Simulation summary

BuNH2 adsorbed on hydroxylated monoclinic HfO2(-111), with 2.3 terminal OH and 2.3 bridging OH per nm² (adsorbed without dissociation, 0.76/nm²) was studied in r2SCAN+rVV10, where its shortest N-Hf bond length between adsorbate and surface equals 2.37 Å, its shortest H-bond distance r(H···O), adsorbate N-H donor equals 1.94 Å, its largest change in d(C–N) from the free to the adsorbed molecule equals 0.022 Å and its largest change in d(N–H) from the free to the adsorbed molecule equals 0.014 Å.